Compound & Symmetry & Method & Direct absorption onset at α = 1 μm⁻¹ [eV] & Calculated absorption onset relative to the band gap [eV] & Direct absorption onset at α = 10 μm⁻¹ [eV] & Optical absorption coefficient for vertical transitions at a wavelength of 589 nm [per μm] & Ideal solar cell efficiency for a 0.5 μm thick absorber with direct absorption only [%] \\
\hline
aravaipaite (Pb$_{3}$AlF$_{9}$·H$_{2}$O) & P-1 & r2SCAN shifted to the HSE06 gap & 6.37 & 0.15 & 6.73 & 0.00 & 0.0 \\
K$_{3}$BeH$_{5}$ (potassium beryllium hydride) & I4/mcm & r2SCAN shifted to the HSE06 gap & 5.03 & 0.02 & 6.06 & 0.00 & 0.0 \\